Computed values

orthorhombic CoPd<sub>2</sub>Ni (Pmm2, orthorhombic) | GGA-PBE | density of states within about 0.2 eV of the Fermi energy 1.119 states/eV per atom | average band velocity magnitude at E<sub>F</sub> 2.804 10⁵ m/s | spin polarisation in the vicinity of the Fermi level -74.68 % | maximum site-projected spin moment 1.979 μB | intraband plasma frequency ω<sub>p</sub> (isotropic average) 5.797 eV | direction-averaged ρλ 7.661 10⁻¹⁶ Ω m²